formula	space group	system	method	remark	result
Ti5CoIn2N2	I4/mmm	Zr substituting for Ti (site 2 of 2), 20% Zr	DFT (PBEsol)	not the ground state	a-axis length 5.994 Å; lattice constant c 7.986 Å; average distance from the dopant site to its 2 nearest neighbors 2.254 Å; relative change in mean atomic volume 4.461 %
Co	Fm-3m	(110) surface, 6.1 Å film	DFT (PBE)	-	net magnetization 1.7 μ_B/atom
CdZnTe2 (110) surface	I-42d	slab thickness = 4.5 Å	HSE06@PBE	-	ionization energy 5.8 eV
Li2Zn3Te4	P-43m	-	DFT (PBEsol)	-	highest Γ-point phonon frequency of the simulation cell 354.7 cm^-1